BaSe3 (space group Cmcm) by HLE16 (remark: doubtful) -> average ε_∞ 4.051, long-wavelength index of refraction (isotropic average) 2.013